Calculated properties

compound; space group; system; functional; remark; relative energy vs. the P6̄m2 ordering with 27% heteroatomic pairs [meV atom⁻¹]
ZrTiAs2; P-6m2; P-6m2 order with 9% unlike pairs; GGA-PBE; doubtful: it includes the strain energy of another functional's geometry; 3.884